At the GGA-PBEsol level, Cu7Al (#166) (-0.8% (11-20) biaxial strain) shows a calculated band gap of 0.00 eV.
According to PBE+U, Gd3NdCu2Si6 (#191) has a volume of 19.6 Å³ per atom.
At the SCAN level, La (Im-3m) (at 4 GPa) shows a density of states within about 0.2 eV of the Fermi level of 2.555 states/eV per atom and a mean Fermi velocity of 3.330 10⁵ m/s.
At the GGA-PBE level, Co2PdGe (#225) (remark: without LO-TO splitting) shows a top optical phonon of 231 cm⁻¹.
At the PBE+D3(BJ) level, CuSnO2 (#99) shows a volume of 15.5 Å³ per atom.
At the GGA-PBE level, MoP (Fm-3m) shows a density of states within about 0.2 eV of the Fermi level of 1.252 states/eV per atom, a mean Fermi velocity of 3.739 10⁵ m/s and an energy relative to the WC type structure of 674.2 meV/atom.
According to GGA-PBEsol, Pb2Sn8Se5Te5 (#8) (-1.6% (001) biaxial strain) has an energy relative to the unstrained cell of 3.890 meV/atom and a mean in-plane stress, positive in tension of -1.393 GPa.
At the GGA-PBE level, CuFe5Pt2 (Cmmm) shows a calculated band gap of 0.00 eV.